{"formula": "Bi2Sn3Se6", "sg": "R-3m", "xc": "r²SCAN+rVV10", "shear modulus [GPa]": 25, "Young's modulus [GPa]": 62}
{"formula": "Sc5Bi2", "sg": "Pnma", "xc": "PBEsol", "shear modulus [GPa]": 26, "Young's modulus [GPa]": 68}
{"formula": "Mg2InN", "sg": "P6_3/mmc", "xc": "r2SCAN", "shear modulus [GPa]": 24, "Young's modulus [GPa]": 65}
{"formula": "Mg6VO8", "sg": "Fm-3m", "xc": "r²SCAN+U", "shear modulus [GPa]": 95, "Young's modulus [GPa]": 235}